First-principles data

| compound | symmetry | method | result | expt. |
|---|---|---|---|---|
| Ti4Ta4CN7 | #38 | DFT-PBEsol | density 10.61 g/cm³; mean distance to the nearest neighbour 2.120 Å; lattice constant a 4.287 Å; lattice constant b 8.652 Å; lattice constant c 8.649 Å; mean distance from the Ta site to its 6 nearest neighbours 2.165 Å | - |
| WSO6 | #123 | DFT-PBEsol | density 5.391 g/cm³; mean distance to the nearest neighbour 1.760 Å; lattice constant a 3.700 Å; lattice constant c 7.018 Å; mean distance from the S site to its 6 nearest neighbours 1.770 Å | - |
| ZnTe | #194 | DFT-PBE | density 6.677 g/cm³; mean distance to the nearest neighbour 2.884 Å; lattice constant a 4.074 Å; lattice constant c 6.678 Å; shortest distance from Zn to another atom 2.884 Å | ZnTe (F-43m): density = 5.636 g/cm³ (300 K) |
| InGaAlAs3 | P3m1 | DFT-PBEsol | density 4.916 g/cm³; mean distance to the nearest neighbour 2.479 Å; lattice constant a 4.110 Å; lattice constant c 10.08 Å; mean distance from the As site to its 4 nearest neighbours 2.519 Å | - |